monoclinic HfO2, interstitial iridium, N↑ − N↓ equivalent to 1 μB at q = +2 and 0 μB at q = +1; DFT-r2SCAN (remark: the host also self-traps holes; such values missed their lab check); emission FWHM at 0 K for hole capture in charge state +1: 0.46 eV